Simulation summary

Q: What does PBEsol give for orthorhombic SnGe2SiO8 (Pmm2)?
A: The volume per atom is 9.8 Å^3/atom.

Task: estimate the PBEsol result for trigonal ZrTe2 (P-3m1).
Answer: density of states within about 0.2 eV of the Fermi energy 0.345 states/eV per atom

Q: What does PBEsol give for orthorhombic MnSiN2 (Pna21) ((010) in-plane biaxial strain of -1%)?
A: The conduction-band effective mass is 3.69 m_e.

Q: What does LAK give for rhombohedral Sc3BiO6 (R-3) (12% unlike-species pairs, R3 ordering) (remark: doubtful: it includes the strain energy of another functional's geometry)?
A: The E − E(R3 order, 50% unlike pairs) is 18.87 meV atom⁻¹.

Task: estimate the PBE result for orthorhombic ordered Hf0.75Zr0.25N (Cmmm) (at a pressure of 6 GPa).
Answer: maximum first-shell bond length around nitrogen 2.291 angstrom and relative volume variation -2.147 %

Q: What does PBE+D3(BJ) give for WMoS4 (Pm)?
A: The density of states within about 0.4 eV of the Fermi energy is 0.313 states/eV per atom.

Q: What does PBEsol give for TiTaNbO6 (C2/m)?
A: The E_form is -2.83 eV per atom.

Q: What does Stillinger-Weber (force field) give for cubic ordered HgSe0.75S0.25 (P-43m) ((001) in-plane biaxial strain of +2.4%)?
A: The strain energy per atom is 6.223 meV atom⁻¹ and the mean in-plane stress (negative in compression) is 1.495 GPa.